Calculated properties

## Th$_{2}$Pt$_{3}$Si (space group P$\bar{1}$), pair: Pt Si
PET-MAD, in a cluster expansion on structures that the potential relaxed and DFT didn't results
ordering energy by a learned potential's cluster expansion: 63 meV per atom